Simulation summary

| crystal | symmetry | functional | remark | E_mix (ref. Cd3STe2 and Cd3SeTe2, both Cm) [meV atom⁻¹] |
|---|---|---|---|---|
| Cd6SeSTe4 | Cm, no. 8 | LAK | doubtful: it includes the strain energy of another functional's geometry | 0.133 |